Q: What does PBE+D3(BJ) give for AuTeI [#14] (remark: doubtful)?
A: The hole mass (harmonic mean over directions) is 1.215 m_e.

Task: estimate the r2SCAN+D3(BJ)-ATM result for wurtzite gallium(III) phosphide ((0001) in-plane biaxial strain of +1.5%).
Answer: hole mass (harmonic mean over directions) 0.290 m_e, energy relative to the unstrained cell 5.940 meV/atom and mean in-plane stress, positive in tension 3.083 GPa
Experimentally, unstrained GaP (F-43m) has a hole mass of 0.67 m_e (300 K).